Calculated properties

Cu (Fm-3m, No. 225), B step (close-packed, with a triangular microfacet) on the (111) surface, 11-fold coordinated Cu atom (neighbors within 3.03 Å) on the stepped (553) surface with 9.5 Å wide terraces and unreconstructed single-layer steps by DFT (PBEsol) => outward relaxation perpendicular to the vicinal surface relative to the bulk-terminated position 0.04 Å, mean bond-length relaxation (d − d_bulk)/d_bulk -0.2 %, centroid of the occupied d-projected DOS with respect to EF -2.82 eV
the gas-phase reaction TaCl4(OH) → TaCl3(OH) + Cl by a collision-limit estimate on ωB97M-V//PBE0-D3(BJ) (remark: not checked against measurements) => log10 of an upper bound on the high-pressure rate constant in s⁻¹ at 200 °C -22.6, log10 of an upper bound on the high-pressure rate constant in s⁻¹ at 300 °C -15.6, log10 of an upper bound on the high-pressure rate constant in s⁻¹ at 400 °C -10.7